compound; symmetry; system; theory; remark; defect formation energy [eV]
Sc4Si3; I-43d, no. 220; neutral vacancy on the Si sublattice (V_Si), supercell of 28 atoms, under silicon-rich conditions; MS0; doubtful: it includes the strain energy of another functional's geometry; 2.4
AlGa6InP8; P1, no. 1; neutral vacancy on the Ga sublattice (V_Ga) (site 4 of 6), relative to the pure elements, supercell of 32 atoms; GGA-PBEsol; -; 2.8
Zn4Mg2S5Se; Cm, no. 8; neutral vacancy on the S sublattice (V_S) (site 1 of 5), relative to the pure elements, supercell of 36 atoms; HSE; -; 4.2
Ga5In2P6As; P1, no. 1; neutral vacancy on the Ga sublattice (V_Ga) (site 1 of 5), relative to the pure elements, supercell of 42 atoms; PBEsol+D3(BJ); doubtful: it includes the strain energy of another functional's geometry; 4.3
Zn2CuP2O8; P-1, no. 2; neutral vacancy on the O sublattice (V_O) (site 3 of 4), relative to the pure elements, supercell of 26 atoms; r²SCAN; doubtful; 4.9
InBi2Sb3Te9; P3m1, no. 156; neutral native Sb interstitial (Sb_i), relative to the pure elements, supercell of 45 atoms; HSE06+D3(BJ); doubtful: it includes the strain energy of another functional's geometry; 1.1
Pt3RuCa2Si4; P-4m2, no. 115; neutral antisite Pt on the Si sublattice (Pt_Si) (site 2 of 3), relative to the pure elements, supercell of 30 atoms; MS-B86bl; doubtful: it includes the strain energy of another functional's geometry; 0.9
Ca2Pd2Si; Fdd2; neutral Pd-on-Ca antisite, 30-atom cell, from the pure elements; r2SCAN+SOC; doubtful: it includes the strain energy of another functional's geometry; 1.2
Cu2InAlSSe3; P1; neutral Xe interstitial, 40-atom cell, from the pure elements; optPBE-vdW; doubtful: it includes the strain energy of another functional's geometry; 4.8
ZrTi2Al5; C2/m; neutral Zr vacancy, 32-atom cell, from the pure elements; r²SCAN; -; 3.0
AlPS4; C2/m, no. 12; neutral native P interstitial (P_i), relative to the pure elements, supercell of 48 atoms; SevenNet-l3i5+D3(BJ) (machine-learned potential); -; 1.8
BaIrRhP2; I-4m2; neutral Ir-on-Rh antisite, 25-atom cell, from the pure elements; GGA-PBEsol; -; 0.4
TaKO3; C2/m, no. 12; neutral vacancy on the K sublattice (V_K), relative to the pure elements, supercell of 30 atoms; GAM; doubtful: it includes the strain energy of another functional's geometry; 3.7
MnRb4Br6; R-3c, no. 167; neutral vacancy on the Br sublattice (V_Br), relative to the pure elements, supercell of 44 atoms; r²SCAN; -; 4.1
TiAuZnGa; Pmmm; neutral Zn-on-Ga antisite, 32-atom cell, from the pure elements; DFT-LDA; doubtful: it includes the strain energy of another functional's geometry; 0.6
TiZrHf4N6; P3, no. 143; neutral vacancy on the Hf sublattice (V_Hf) (site 1 of 2), relative to the pure elements, supercell of 36 atoms; PET-MAD-S 1.6 (machine-learned potential); -; 3.7
V3P; I-4, no. 82; neutral H in an interstitial position (H_i), relative to the pure elements, supercell of 32 atoms; r2SCAN+D3(BJ)-ATM; -; -0.2
Nb2NiSi2; Immm; neutral Nb vacancy, 35-atom cell, from the pure elements; DFT-LDA; doubtful: it includes the strain energy of another functional's geometry; 4.0
Al2Ta4CN; P-3m1, no. 164; neutral vacancy on the N sublattice (V_N), relative to the pure elements, supercell of 32 atoms; GGA-PBEsol; -; 2.0
PdPtTeSe3; Pc, no. 7; neutral native Pd interstitial (Pd_i), relative to the pure elements, supercell of 24 atoms; GGA-PBEsol; -; 0.3
Al5BN3As3; P3m1, no. 156; neutral vacancy on the N sublattice (V_N) (site 1 of 3), relative to the pure elements, supercell of 48 atoms; DFT-LDA; doubtful: it includes the strain energy of another functional's geometry; 3.8
Pt2Se3Te; -; neutral vacancy on the Pt sublattice (V_Pt) (next to 5 Se and 1 Te) in a sheet, relative to the pure elements, supercell of 24 atoms; r²SCAN; doubtful: it includes the strain energy of another functional's geometry; 3.4
Al4AsSb3; P3m1, no. 156; neutral antisite Sb on the As sublattice (Sb_As), relative to the pure elements, supercell of 72 atoms; r²SCAN; -; 0.5
Nb2CSe2; P-3m1, no. 164; neutral native C interstitial (C_i), relative to the pure elements, supercell of 35 atoms; PET-OMat-S (machine-learned potential); doubtful: it includes the strain energy of another functional's geometry; 3.5